Calculated properties

Zn3InPTe3 (R3m) / r2SCAN / mass density 5.41 g cm⁻³ / energy relative to competing phases 8 meV/atom / cohesive energy E_c 2.64 eV/atom
Al4SiC2 (Fd-3m) / r2SCAN / mass density 2.73 g cm⁻³ / cohesive energy E_c 4.97 eV/atom
CaAu2O6 (P4_2/mnm) / r2SCAN / mass density 7.91 g cm⁻³ / cohesive energy E_c 3.38 eV/atom / D(E_F) 0.18 per eV per atom
BeSiS3 (C222) / r²SCAN+rVV10 / mass density 2.50 g cm⁻³ / energy relative to competing phases 56 meV/atom / cohesive energy E_c 4.47 eV/atom
LaFeC2 (Amm2) / r2SCAN / mass density 6.37 g cm⁻³ / energy relative to competing phases 29 meV/atom / cohesive energy E_c 6.17 eV/atom / D(E_F) 0.02 per eV per atom
Nb4Mo2C5 (C2/m) / r2SCAN / mass density 7.93 g cm⁻³ / energy relative to competing phases 81 meV/atom / cohesive energy E_c 7.26 eV/atom / D(E_F) 0.43 per eV per atom
ZnBe3Se4 (P6_3mc) / r²SCAN+rVV10 / mass density 4.62 g cm⁻³ / energy relative to competing phases 22 meV/atom / cohesive energy E_c 3.91 eV/atom
Cu4Zn5Al (P4/m) / r2SCAN / mass density 7.90 g cm⁻³ / cohesive energy E_c 2.77 eV/atom / D(E_F) 0.185 per eV per atom
In5AsSe9 (P6_3cm) / r²SCAN+rVV10 / mass density 5.92 g cm⁻³ / cohesive energy E_c 3.30 eV/atom
MnSi4P5 (P1) / r2SCAN / mass density 3.30 g cm⁻³ / energy relative to competing phases 88 meV/atom / cohesive energy E_c 4.06 eV/atom
OsSi2 (osmium disilicide) (P4/mmm) / r²SCAN+rVV10 / mass density 9.39 g cm⁻³ / cohesive energy E_c 6.28 eV/atom / D(E_F) 0.184 per eV per atom [measured: OsSi2 (orthorhombic, Cmce): density = 9.66 g/cm³]
BaMgZn4 (P6/mmm) / r2SCAN / mass density 5.31 g cm⁻³ / energy relative to competing phases -19 meV/atom / cohesive energy E_c 1.84 eV/atom / D(E_F) 0.42 per eV per atom
MgCu4Sn (F-43m) / r2SCAN / mass density 7.73 g cm⁻³ / energy relative to competing phases -23 meV/atom / cohesive energy E_c 3.54 eV/atom / D(E_F) 0.14 per eV per atom
CuAgSi (P63/mmc) / r2SCAN / mass density 7.51 g cm⁻³ / cohesive energy E_c 3.55 eV/atom / D(E_F) 0.301 per eV per atom
Ti4SiN3 (P-3m1) / r2SCAN / mass density 4.98 g cm⁻³ / energy relative to competing phases 52 meV/atom / cohesive energy E_c 6.33 eV/atom / D(E_F) 0.41 per eV per atom
Li2Mg3SnS6 (C2/m) / r2SCAN / mass density 3.08 g cm⁻³ / energy relative to competing phases 39 meV/atom / cohesive energy E_c 3.76 eV/atom
TiPt6Sn (P4/mmm), nonmagnetic calculation / r2SCAN / mass density 17.68 g cm⁻³ / cohesive energy E_c 5.88 eV/atom / D(E_F) 0.262 per eV per atom
Fe3Pd (Pm-3n) / r2SCAN / mass density 8.71 g cm⁻³ / cohesive energy E_c 4.53 eV/atom / D(E_F) 0.59 per eV per atom
LiMgAgZnAs2 (P-4m2) / r2SCAN / mass density 5.20 g cm⁻³ / cohesive energy E_c 2.70 eV/atom
HgTaSe2 (P-6m2) / r²SCAN+rVV10 / mass density 8.88 g cm⁻³ / energy relative to competing phases 57 meV/atom / cohesive energy E_c 4.27 eV/atom / D(E_F) 0.52 per eV per atom
ZnBeO2 (P41212) / r2SCAN / mass density 4.75 g cm⁻³ / energy relative to competing phases 57 meV/atom / cohesive energy E_c 4.99 eV/atom
BaNbO3 (P23) / r2SCAN / mass density 6.05 g cm⁻³ / energy relative to competing phases 191 meV/atom / cohesive energy E_c 6.32 eV/atom / D(E_F) 0.20 per eV per atom
Cs2LiAs7 (R3m) / r²SCAN+rVV10 / mass density 4.28 g cm⁻³ / energy relative to competing phases 64 meV/atom / cohesive energy E_c 2.85 eV/atom
In11HfSn4O24 (C2) / r²SCAN+rVV10 / mass density 7.16 g cm⁻³ / energy relative to competing phases 109 meV/atom / cohesive energy E_c 4.85 eV/atom / D(E_F) 0.10 per eV per atom